First-principles data

compound & method & remark & bulk static εr of the film material along the surface normal & bulk ε∞ of the film material along the surface normal \\
\hline
monoclinic Y2SiO5(20-1)/cubic CoSi2(111) stack & r2SCAN+rVV10 & this method missed its lab check & 10.8 & 3.33 \\